Calculated properties

Calculations on Mo(CO)6 adsorbed on a full inhibitor layer of 1,2,4-triazole (bound by triazole → C2H2N3* + ½ H2; 5.6 per nm²), less one molecule per cell, on bare TiN(100) (1.78 nm² cell, gas at 10 Pa) with transition-state theory on rev-vdW-DF2//r2SCAN+rVV10 (remark: not checked against measurements; with estimated vibrations) yield a log10 of the equilibrium fractional coverage by the intact molecule, ignoring reactions (250 °C) of -7.0. Calculations on the reaction CoCp2 → C10H9Co* + H* (by C-H scission; CoCp2 = bis(cyclopentadienyl)cobalt) at a full inhibitor layer of aniline (bound by aniline → C6H6N* + ½ H2; 1.9 per nm²) on pristine Ru(0001) (10 Pa gas pressure, 1.57 nm² cell) with transition-state theory on r2SCAN+rVV10 (remark: not checked against measurements; assumes that the H is carried off; with estimated vibrations) yield a log10 of the net rate per site in s⁻¹, ignoring competing reactions (150 °C) of 4.3, a log10 of the net rate per site in s⁻¹, ignoring competing reactions (250 °C) of 4.2 and a log10 of the net rate per site in s⁻¹, ignoring competing reactions (350 °C) of 4.2. With transition-state theory on r2SCAN+rVV10, we obtain for the reaction Ru(tmm)(CO)3 → Ru(tmm)(CO)2* + CO (Ru(tmm)(CO)3 = tricarbonyl(trimethylenemethane)ruthenium) at a full inhibitor layer of (dimethylamino)dimethyl(3,3,3-trifluoropropyl)silane (bound by SiMe2(C2H4CF3)(NMe2) + H* → SiC5H10F3* + C2H7N; 2.1 per nm²), less one molecule per cell, on a-SiO₂ (4.1 OH/nm²) (10 Pa gas pressure, 1.45 nm² cell) (remark: not checked against measurements; one patch of a glass that a learned potential made; the slab has a lower form; with estimated vibrations) a log10 of the prefactor of the reaction from the adsorbed state in s⁻¹ (250 °C) of 11.9 and a log10 of the rate constant of the reaction from the adsorbed state in s⁻¹ (250 °C) of -5.1. With r2SCAN+rVV10, we obtain for H2 adsorbed on OH-terminated a-HfO₂ (6.7 groups/nm²) with WCl₅ dissociatively chemisorbed as WCl₄* + Cl* (1.19 nm² of surface per supercell) (remark: not checked against measurements; one patch of a glass that a learned potential made) a molecular adsorption energy (negative if bound) of -0.06 eV. Calculations on the reaction C6H5S* + H2O → PhSH + OH* at a full inhibitor layer of benzenethiol (bound by PhSH → C6H5S* + ½ H2; 5.4 per nm²) on pristine Cu(111) (1.48 nm² of surface per supercell) with optB88-vdW//r2SCAN+rVV10 (remark: r2SCAN+rVV10 missed its lab check on layers' densities and losses) yield a transition-state energy (relative to the separated reactants) of 0.69 eV, a reaction energy (from the separated reactants to the adsorbed products) of 0.50 eV, a reaction energy (from the separated reactants to the separated products) of 0.92 eV and a desorption energy of the gaseous product of 0.41 eV. With rev-vdW-DF2//r2SCAN+rVV10, we obtain for the reaction Hf(OiPr)4 → Hf(OiPr)3* + OiPr* (Hf(OiPr)4 = tetraisopropoxohafnium) at a full inhibitor layer of butanethiol (bound by BuSH → C4H9S* + ½ H2; 6.1 per nm²) on pristine W(110) (1.48 nm² of surface per supercell) (remark: not checked against measurements; a structure isn't fully relaxed; from a constrained structure, not a true saddle) a transition-state energy (relative to the separated reactants) of 8.83 eV, an activation barrier (from the adsorbed state) of 9.47 eV and a shift of the transition-state energy by the inhibitor (inhibited less uninhibited surface, each at its best site) of 11.73 eV.